1. TaAs in I41md, free-standing 1.21 nm thick (100) film, 7 atomic layers, 300 K, current along [001]: RPBE on rescaled r²SCAN geometries (remark: not checked against measurements; functionals differ widely on its moments) ballistic Landauer conductance per width 1.75 G₀/nm, ballistic conductance per unit cross-sectional area 0.111 ×10¹⁵ S/m², ballistic conductance per unit area normalised by its bulk value 5.81, conductivity ratio σ/σ_bulk assuming equal, constant relaxation times 3.54, relative contribution of the majority spin channel to the total ballistic conductance 50 %
2. alpha-GaN, Sn_Ga center, defects of charge +1 at 1×10²⁰ cm⁻³, 300 K, single-mode relaxation time approximation, no scattering by free electrons or holes: HSE06 (partly with r²SCAN force constants) + T-matrix and Boltzmann transport (remark: the same calculation in r2SCAN missed its lab check on dopants that give free carriers; the defect's scattering is probably a little low) cut-off frequency below which phonon modes account for 50% of the lattice heat conduction 2.5 THz, MFP below which phonons contribute 50% of the lattice thermal conductivity 650 nm
3. Ca5Pb3 in P6_3/mcm, r2SCAN-optimized geometry: r²SCAN + SOC ballistic-limit conductance per cross-sectional area, current crossing the (0001) plane 0.205 ×10¹⁵ S/m², ballistic-limit conductance per cross-sectional area, current crossing the (10-10) plane 0.115 ×10¹⁵ S/m², ballistic-limit conductance per cross-sectional area, current crossing the (11-20) plane 0.113 ×10¹⁵ S/m², ballistic-limit conductance per cross-sectional area, current crossing the (10-11) plane 0.178 ×10¹⁵ S/m²
4. the aqueous half-reaction [Fe(C2O4)(H2O)4]⁺ + e⁻ ⇌ [Fe(C2O4)(H2O)4], ligand, in any protonation state: oxalate: PBE0-D3(BJ)/SMD//B3LYP-D4 with no outer waters and a literature proton hydration energy (remark: the same calculation in ωB97M-V/SMD missed its lab check; the method's mean absolute error on like measurements is 0.38 V) standard reduction potential E° versus the standard hydrogen electrode 0.88 V
5. Nb(110) with 0.8 Cl/nm² on the terrace, etch step *NbCl2 + *Cl → NbCl3(g) (the Nb is an adatom, and takes Cl from the terrace), periodic surface cell, 1.23 nm² in area: r²SCAN+rVV10 (remark: the saddle may be that of another motion) TS Bader partial charge on the reacting Cl atom -0.74 e
6. ZrO2 in the polar orthorhombic Pca2_1 structure with Y replacing 6.25% and Si replacing 3.12% of the cations, charge-balanced by vacancies on 1.56% of the O sites, σ = 0, Zr29Y2SiO63 SQS (one configuration), homogeneous P reversal through Pbcm, O anions traversing the metal planes: r²SCAN+rVV10 mean anion displacement relative to the cations 0.771 Å, path-averaged dynamical charge of the anion -2.01 e
7. Pd2Al3 in P-3m1, hop of a host Al atom into an adjacent Al vacancy, 3.05 Å hop of Al from Wyckoff position 1a to Wyckoff position 2d, jump vector (0.33, 0.67, -0.35) in fractional coordinates: RPBE (remark: not checked against measurements) energy barrier E_b 0.61 eV, migration energy of the reverse jump, E_m,rev 0.97 eV
8. (2×1) Ge(100) with Cl on every dimer atom, one each, etch step H(g) → H (on its neighbour Ge), with the surface's Ge-Ge parted (the first reaction of H• near the Ge-Ge back bond of (*Ge)2GeCl2; once the site has reacted with 1 Cl2), periodic surface cell, 1.28 nm² in area: transition-state theory on RPBE//r²SCAN+rVV10 (remark: r2SCAN+rVV10 missed its lab check on barriers; a lower path may exist; another bond may react more easily; includes the strain of a crowded layer; semilocal DFT tends to lower or remove radicals' barriers; the saddle may be that of another motion) log10 r (r in s⁻¹ per free site) from the gas phase at 1 Torr, 25 °C 1.8, log10 r (r in s⁻¹ per free site) from the gas phase at 1 Torr, 250 °C 3.3, log10 r (r in s⁻¹ per free site) from the gas phase at 1 Torr, 600 °C 4.2
9. amorphous InGaZnO4, Zn atom (bonded to 4 O; 3.81 Å from the defect) at an O vacancy (charge 0; the missing O was bonded to 1 In, 1 Ga and 1 Zn; nearest metals In at 1.6 Å, Ga at 1.7 Å, Zn at 2.2 Å, Zn at 3.0 Å and Ga at 3.6 Å): DFT (r2SCAN) (remark: not checked against measurements; a learned potential made the glass; with the core hole its sign may differ) Zn 1s binding energy shift in the initial-state approximation, relative to the Zn mean in the pristine film 0.10 eV, initial-state zinc 1s core-electron binding energy minus that of the same atom without the defect 0.08 eV
10. transition state for the gas-phase ligand-exchange reaction Al(CH3)3 + Si2H6 → AlH(CH3)2 + CH3SiH2SiH3, singlet-state reaction: ωB97X-D3(BJ) distance between the Si and C atoms of the bond being made 2.24 Å, MBO of the forming Si–C bond 0.56
11. reaction MoCpN(CO)* → MoN(CO)* + (Cp)* on Mo(110): r²SCAN+rVV10//rev-vdW-DF2 (remark: this method puts whole depositions too far uphill) Δ_rE for separately adsorbed species 0.41 eV
12. amorphous In-Ga-Zn oxide (In:Ga:Zn = 4:2:3), O atom (bonded to 2 In and 1 Ga; 3.51 Å from the defect) at interstitial H (charge +1; as a hydroxyl; nearest metals Zn at 2.3 Å, In at 2.4 Å, Ga at 2.5 Å, Zn at 2.7 Å and In at 3.0 Å): HSE06 on r²SCAN geometries (remark: such values missed their lab check; a learned potential made the glass; includes a lasting rearrangement of the glass) ¹⁷O QCC (C_Q) 4.78 MHz
13. complex of a Ga vacancy and added H near the a-HfO2/a-InGa3Zn2O8 heterointerface, 3.0 Å deep in a-InGa3Zn2O8, measured from interface 1: hybrid DFT (HSE06) (remark: one site in one model) total spin magnetisation in charge state -2 0.00 μB, d(H–O), shortest bond of the H atom, q = -2 0.997 Å, q_IAO(H), charge state -2 0.38 e
14. gas-phase dissociative ionization e⁻ + Zn(NEtMe) → Zn + NEtMe⁺ (rearranged) + 2 e⁻: B2GP-PLYP-D3(BJ)//ωB97X-D3(BJ) (remark: not checked against measurements) E_th (thermochemical, 0 K) 5.62 eV
15. perovskite NdLuO3, stress-free, space group Pnma, pseudocubic axes a ≤ b ≤ c: DFT-PBEsol cell parameter a 4.098 Å, b-axis length 4.098 Å, lattice constant c 4.116 Å, cell volume divided by the number of formula units 69.08 Å^3
16. acac* → CH3C(O)CHC(CH2)O* + H* step on the Al/Ir-terminated (110) facet of IrAl, acac: acetylacetonate: harmonic transition-state theory on optB88-vdW//rev-vdW-DF2 (remark: the same calculation in rev-vdW-DF2 missed its lab check on barriers) log10 of the forward rate constant in s⁻¹ at 200 °C 7.0, log10 of the forward rate constant in s⁻¹ at 300 °C 8.1, log10 of the forward rate constant in s⁻¹ at 400 °C 8.9, log10 k_b (s⁻¹ per site, unit coverages) at 300 °C 3.5
17. free-standing (101) slab of polar orthorhombic (Pca21) ZrO2 with 8 cation layers, polar c axis, coverage of 3 NH3 per 37 Å² on each face: r²SCAN+rVV10 (remark: not checked against measurements; it may have no barrier to the lower form; only metastable) mean bond distance of OH with 1 neighboring cation at the surface with positive polarization charge 2.14 Å, Bader charge averaged over OH species bonded to 1 cation at the surface with positive bound charge -0.72 e
18. amorphous Ta2O5 surface with an OH density of 4.7 nm⁻², reaction Mo(CO)6 → Mo(CO)5* + CO, 1.27 nm² of surface per supercell: r²SCAN+rVV10 (remark: one patch of a glass that a learned potential made; the slab has a lower form) partial charge of the reacting O atom at the transition state from Bader analysis -1.24 e, partial charge of the reacting Mo atom at the transition state from Bader analysis 1.48 e, partial charge of the reacting C atom at the transition state from Bader analysis 1.15 e
19. amorphous SiOₓ with x = 1.75 (modelled as Si40O70), reaction Si-Si + HF → Si-F + H-Si of one molecule with one Si-Si bond, at one 2.38 Å bond picked as typical, with the attacked Si bonded to 3 O and 1 Si, and the leaving Si to 3 O and 1 Si at angles of 109°, 110° and 117° to the bond: PBE0-D3(BJ) on r²SCAN+rVV10 geometries (remark: not checked against measurements; the glass is a bond-switching model) ΔE(free molecule + empty glass → pre-reaction complex) -0.30 eV
20. sublimation Ga2(C6H9F3NO)2(Me)4(s) → Ga2(C6H9F3NO)2(Me)4(g) (C6H9F3NO has SMILES CC(C)(C)N=C([O-])C(F)(F)F), molecular crystal, SG P21/c, 2 f.u./primitive cell, hypothetical packing from the Al analog, disordered structure modeled as ordered: r²SCAN+rVV10//rev-vdW-DF2 (remark: the same calculation in rev-vdW-DF2 missed its lab check on differences between like compounds) ΔE_sub (static, no vibrations) 131.6 kJ mol⁻¹, sublimation enthalpy at 298 K, estimated as the static lattice energy magnitude minus 2RT 126.6 kJ mol⁻¹
21. wurtzite AlN in P63mc, P on Al's site, neutral, 1e20 defects/cm³: HSE06 (partly with r²SCAN force constants) + T-matrix and Boltzmann transport (remark: the same calculation in r2SCAN missed its lab check) mean defect-induced phonon scattering rate at 2 THz 2.8 ns⁻¹, mean defect-induced phonon scattering rate at 3 THz 29 ns⁻¹, mean defect-induced phonon scattering rate at 4 THz 240 ns⁻¹, mean defect-induced phonon scattering rate at 6 THz 110 ns⁻¹, mean defect-induced phonon scattering rate at 8 THz 120 ns⁻¹, mean defect-induced phonon scattering rate at 12 THz 120 ns⁻¹
22. gaseous TiCl3(OSiH3)⁻, doublet, anion of: trichloro(siloxo)titanium: ωB97X-D3(BJ) maximum Hirshfeld net spin (α − β) at any one chlorine centre 0.04, Hirshfeld spin population on the siloxo ligand 0.01
23. baddeleyite-type HfO2, C_O–Ta_Hf pair, charge +2, at a 3-fold site of O, C1 symmetry, atom: the defect's C, with 1 O, 1 Ta and 1 Hf as neighbours: DFT (r2SCAN) Einstein wavenumber ν̃_E in the stiffest direction with the remaining atoms held fixed 821 cm⁻¹, ν̃_E (intermediate-stiffness axis, all other atoms fixed) 615 cm⁻¹, single-atom vibrational frequency in the softest direction with all other atoms frozen 392 cm⁻¹
24. amorphous oxide with a metal composition of In:Ga:Zn = 2:1:1, O atom (bonded to 1 Ga and 3 Zn; 2.84 Å from the defect) at an O vacancy (charge 0; the missing O was bonded to 2 Ga and 1 Zn; nearest metals Zn at 1.5 Å, Ga at 1.6 Å, Ga at 2.3 Å, Ga at 2.5 Å and Ga at 3.4 Å): LAK on r²SCAN geometries (remark: such values missed their lab check; a learned potential made the glass) ¹⁷O QCC (C_Q) -2.71 MHz